DFT results

| formula | symmetry | system | method | isotropic aggregate V_P [km/s] | transverse elastic wave velocity in the polycrystal [km/s] | Debye characteristic temperature from elastic data [K] | measured |
|---|---|---|---|---|---|---|---|
| LaNi2S6Sr | No. 225 | - | PET-OMat-S (machine-learned potential) | 4.603 | 1.588 | 201.4 | - |
| hafnium(IV) carbide | No. 225 | in the unit cell of NbC | PET-OMat-S (machine-learned potential) | 6.774 | 3.986 | 584.0 | unstrained HfC (NaCl type, Fm-3m): Debye temperature = 552 K (from elastic constants) |
| cubic germanium(II) selenide | - | - | LDA | 4.809 | 2.896 | 340.6 | - |
| NbZn3 | No. 221 | in the unit cell of VZn3 | SevenNet-0 (machine-learned potential) | 5.577 | 2.544 | 353.5 | - |